Crystal	Symmetry	System	Method	Result	experimental value
NiSi	Pmmn	[010], [100] shear strain component = +4.5%	MN12-SX	calculated band gap 0.0 eV	unstrained NiSi (Pnma): band gap 0 eV (metallic, no gap)
Au3Ag3Al2	P-62m	-	PET-OMAD-S (machine-learned potential)	elastic constant C44 42.95 GPa; Poisson's ratio (Hill average) 0.369; longitudinal speed of sound in a polycrystal 3.734 km/s; transverse speed of sound in a polycrystal 1.700 km/s; elastic Debye temperature 224.2 K	-